Computed values

MgZn6Ga in Pmm2, No. 25 was studied in r²SCAN, where its colour CIELAB (L*) equals 91, its colour CIELAB (a*) equals 1, its colour CIELAB (b*) equals -3 and its colour CIELAB (C*) equals 3.

Within r²SCAN, TiPtCuIn in F-43m, No. 216 is found to have a colour CIELAB (L*) of 72, a colour CIELAB (a*) of 0.00, a colour CIELAB (b*) of 3 and a colour CIELAB (C*) of 3.

Within r²SCAN, TaVGeC in P-6m2, No. 187 is found to have a colour CIELAB (L*) of 76, a colour CIELAB (a*) of 0.00, a colour CIELAB (b*) of -1 and a colour CIELAB (C*) of 1.

Ti4GaAl5 in P4/m was studied in r²SCAN, where its colour CIELAB (L*) equals 77, its colour CIELAB (a*) equals 0.00, its colour CIELAB (b*) equals 1 and its colour CIELAB (C*) equals 1.

Within r²SCAN, SrNi4Zn8 in I4/mmm, No. 139 is found to have a colour CIELAB (L*) of 80, a colour CIELAB (a*) of 0.00, a colour CIELAB (b*) of 0.00 and a colour CIELAB (C*) of 1.

Within r²SCAN, Ca4ZnAl3 in Pmm2, No. 25 is found to have a colour CIELAB (L*) of 81, a colour CIELAB (a*) of 3, a colour CIELAB (b*) of 1 and a colour CIELAB (C*) of 3.

MoFeNi2 in I4/mmm, No. 139 was studied in r²SCAN, where its colour CIELAB (L*) equals 82, its colour CIELAB (a*) equals 0.00, its colour CIELAB (b*) equals -2 and its colour CIELAB (C*) equals 2.

Within r²SCAN, CaAg6Ge2 in P4/mmm is found to have a colour CIELAB (L*) of 82, a colour CIELAB (a*) of -4, a colour CIELAB (b*) of 2 and a colour CIELAB (C*) of 4.

Within r²SCAN, ScAu2Zn in P4/mmm, No. 123 is found to have a colour CIELAB (L*) of 80, a colour CIELAB (a*) of -2, a colour CIELAB (b*) of 2 and a colour CIELAB (C*) of 3.

TiVW14 in Cmmm, No. 65 was studied in r²SCAN, where its colour CIELAB (L*) equals 79, its colour CIELAB (a*) equals 1, its colour CIELAB (b*) equals 3 and its colour CIELAB (C*) equals 3.

Within r2SCAN+rVV10, SnSb3 in Pmm2, No. 25 is found to have a colour CIELAB (L*) of 92, a colour CIELAB (a*) of 0.00, a colour CIELAB (b*) of -1 and a colour CIELAB (C*) of 1.

Within r²SCAN, Rh3ZnGa2 in P4/mmm, No. 123 is found to have a colour CIELAB (L*) of 75, a colour CIELAB (a*) of 0.00, a colour CIELAB (b*) of 0.00 and a colour CIELAB (C*) of 1.

Y3MgN in Pm-3m, No. 221 was studied in r²SCAN, where its colour CIELAB (L*) equals 73, its colour CIELAB (a*) equals -2, its colour CIELAB (b*) equals 0.00 and its colour CIELAB (C*) equals 2.

Within r²SCAN, Pd2CuGe4 in R-3m, No. 166 is found to have a colour CIELAB (L*) of 85, a colour CIELAB (a*) of -2, a colour CIELAB (b*) of 1 and a colour CIELAB (C*) of 2.

PtGaO2 in R-3m, No. 166 was studied in r²SCAN, where its colour CIELAB (L*) equals 61, its colour CIELAB (a*) equals 8, its colour CIELAB (b*) equals -2 and its colour CIELAB (C*) equals 8.

Within r²SCAN, A15 V3Ir in Pm-3n, No. 223 is found to have a colour CIELAB (L*) of 85, a colour CIELAB (a*) of 1, a colour CIELAB (b*) of 2 and a colour CIELAB (C*) of 2.